DFT results

| Compound | Space group | Case | Theory | Remark | Result |
|---|---|---|---|---|---|
| wurtzite ZnO | P63mc | C on O's site, neutral, 2 unpaired electrons, averaged over directions | PBEsol (partly with r2SCAN force constants) + T-matrix and Boltzmann transport | the same calculation in r2SCAN missed its lab check; leaves out scattering by the defect's spin or reorientation; the change in the bonds probably reaches beyond the atoms calculated; from a small supercell, whose images affect the defect strongly | threshold defect concentration (lowering the lattice thermal conductivity at 300 K by 10%) 4e+19 cm⁻³; threshold defect concentration (lowering the lattice thermal conductivity at 300 K by 50%) 5.3e+20 cm⁻³ |
| BN | F-43m, #216 | Al replacing B (Al_B), uncharged | r2SCAN + T-matrix and Boltzmann transport | this method missed its lab check | threshold defect concentration (lowering the lattice thermal conductivity at 300 K by 10%) 6.1e+18 cm⁻³; threshold defect concentration (lowering the lattice thermal conductivity at 300 K by 50%) 1.3e+20 cm⁻³ |
| cubic diamond (C) | - | substitutional Ir (Ir_C), charge state +1, free-carrier scattering neglected | r2SCAN + T-matrix and Boltzmann transport | this method missed its lab check on dopants that give free carriers | threshold defect concentration (lowering the lattice thermal conductivity at 300 K by 10%) 1.2e+18 cm⁻³; threshold defect concentration (lowering the lattice thermal conductivity at 300 K by 50%) 1.9e+19 cm⁻³ |
| β-Ga2O3 | C2/m | Zn on Ga's site, tetrahedral Ga site, charge -1, no free-carrier scattering, averaged over directions | r2SCAN + T-matrix and Boltzmann transport | this method missed its lab check on dopants that give free carriers; the defect's scattering is probably a little low | threshold defect concentration (lowering the lattice thermal conductivity at 300 K by 10%) 2.1e+20 cm⁻³ |
| ZnInGaO4 | R3m | Ge on In's site, ordered model, charge +1, no free-carrier scattering, averaged over directions | HSE06 (partly with r2SCAN force constants) + T-matrix and Boltzmann transport | the same calculation in r2SCAN missed its lab check on dopants that give free carriers; the defect's scattering is probably a little low; the real, disordered material conducts heat much less well | threshold defect concentration (lowering the lattice thermal conductivity at 300 K by 10%) 1.4e+20 cm⁻³ |
| cubic In2O3 | - | C replacing O (C_O), q = -1, 1 unpaired spin, without phonon-carrier scattering | PBEsol (partly with r2SCAN force constants) + T-matrix and Boltzmann transport | the same calculation in r2SCAN missed its lab check on dopants that give free carriers; the defect's scattering is probably a little low; leaves out scattering by the defect's spin or reorientation; the change in the bonds probably reaches beyond the atoms calculated | threshold defect concentration (lowering the lattice thermal conductivity at 300 K by 10%) 8.8e+19 cm⁻³ |
| cubic BAs | - | In replacing B (In_B), uncharged | PBEsol (partly with r2SCAN force constants) + T-matrix and Boltzmann transport | the same calculation in r2SCAN missed its lab check; from a small supercell, whose images affect the defect strongly | threshold defect concentration (lowering the lattice thermal conductivity at 300 K by 10%) 5.8e+17 cm⁻³; threshold defect concentration (lowering the lattice thermal conductivity at 300 K by 50%) 6.3e+18 cm⁻³ |
| wurtzite AlN | - | H at an interstitial site (H_i), q = -1, without phonon-carrier scattering, orientational average | r2SCAN + T-matrix and Boltzmann transport | this method missed its lab check on dopants that give free carriers; the defect's scattering is probably a little low | threshold defect concentration (lowering the lattice thermal conductivity at 300 K by 10%) 3.4e+19 cm⁻³; threshold defect concentration (lowering the lattice thermal conductivity at 300 K by 50%) 4.7e+20 cm⁻³ |